Calculated properties

Crystal	System	Theory	Remark	Energy change on moving the solute from its most stable bulk Mo site to the most stable segregation site (negative if bound) [eV]
Mn at the Σ17 (530)[001] symmetric tilt grain boundary in bcc Mo	1.15 solute atoms per nm²	r²SCAN	this method missed its lab check	-0.41